First-principles data

[r2SCAN] Ag2Au3 [I4/mmm, no. 139]: CIELAB lightness L* = 93, CIE 1976 a* coordinate = -3, colour coordinate b* = 40, CIELAB chroma = 41
[r2SCAN] La2Au2In3 [C2/m, no. 12]: CIELAB lightness L* = 81, CIE 1976 a* coordinate = 0.00, colour coordinate b* = 6, CIELAB chroma = 6
[r2SCAN+rVV10] AgTe2 [P63/mmc]: CIELAB lightness L* = 73, CIE 1976 a* coordinate = 6, colour coordinate b* = 30, CIELAB chroma = 31
[r2SCAN+rVV10] CuPt-ordered InGaSb2 [R3m, no. 160]: CIELAB lightness L* = 70, CIE 1976 a* coordinate = 3, colour coordinate b* = 0.00, CIELAB chroma = 3
[r2SCAN] La2Pt5Si [Imm2]: CIELAB lightness L* = 78, CIE 1976 a* coordinate = 2, colour coordinate b* = 5, CIELAB chroma = 5
[r2SCAN] Y4Rh3Pd [P4/mmm]: CIELAB lightness L* = 73, CIE 1976 a* coordinate = 7, colour coordinate b* = 11, CIELAB chroma = 13
[r2SCAN] PdAu2 [R-3m, no. 166]: CIELAB lightness L* = 83, CIE 1976 a* coordinate = 1, colour coordinate b* = 7, CIELAB chroma = 7
[r2SCAN] Y4InSnC2 [P-6m2]: CIELAB lightness L* = 74, CIE 1976 a* coordinate = 2, colour coordinate b* = 10, CIELAB chroma = 10
[r2SCAN] Pt2CuB [Cmcm, no. 63]: CIELAB lightness L* = 80, CIE 1976 a* coordinate = -2, colour coordinate b* = 2, CIELAB chroma = 3
[r2SCAN] La4Co3Al16 [P4/mmm, no. 123]: CIELAB lightness L* = 80, CIE 1976 a* coordinate = -1, colour coordinate b* = 0.00, CIELAB chroma = 1
[r2SCAN+rVV10] Au2BiSb [Pmmn]: CIELAB lightness L* = 83, CIE 1976 a* coordinate = 2, colour coordinate b* = 4, CIELAB chroma = 5
[r2SCAN] La12Ni6Bi [Im-3]: CIELAB lightness L* = 77, CIE 1976 a* coordinate = 1, colour coordinate b* = 2, CIELAB chroma = 3
[r2SCAN] V2Rh5Ir [Amm2, no. 38]: CIELAB lightness L* = 88, CIE 1976 a* coordinate = -1, colour coordinate b* = 0.00, CIELAB chroma = 1
[r2SCAN] Ta5W4Zn [P4/mmm, no. 123]: CIELAB lightness L* = 79, CIE 1976 a* coordinate = 0.00, colour coordinate b* = 4, CIELAB chroma = 4
[r2SCAN] Sr2ZrPt4Sn3 [P-4m2, no. 115]: CIELAB lightness L* = 75, CIE 1976 a* coordinate = -3, colour coordinate b* = 4, CIELAB chroma = 5
[r2SCAN] LaCuGe [P63/mmc]: CIELAB lightness L* = 71, CIE 1976 a* coordinate = 5, colour coordinate b* = 2, CIELAB chroma = 5